{"formula": "MnNbAs", "sg": "Pnma", "xc": "PBE", "crystallographic density D_x [g/cm^3]": 8.38, "energy above the convex hull of competing phases [meV/atom]": 14, "cohesive energy of the solid [eV/atom]": 5.07, "DOS at the Fermi level [per eV per atom]": 0.70}
{"formula": "Lu3O4I", "sg": "Cmcm", "xc": "r2SCAN", "magnetization M [Bohr magnetons per atom]": 0.00}
{"formula": "Rb2LiSb", "sg": "Cmcm", "xc": "r2SCAN+rVV10", "calculated E_g [eV]": 1.22}
{"formula": "AsI3", "sg": "P-1", "xc": "r2SCAN+D4", "crystallographic density D_x [g/cm^3]": 4.70, "experimental value": "AsI3 (hexagonal, R-3): density = 4.73 g/cm³ (298 K)"}